Al₄Sb₃As (space group P-43m, #215), P interstitial defect (Pᵢ), alloy with an ordered atomic arrangement by r2SCAN+rVV10 (remark: the guest may have taken a host atom's site) -> QTAIM charge of the P atom with the defect in the +3 charge state -2.03 e
luzonite Ga₃AlAs₄ (space group P-43m, #215), substitutional P on the As site (PAs), alloy with an ordered atomic arrangement by r2SCAN -> QTAIM charge of the P atom with the defect in the 0 charge state -1.23 e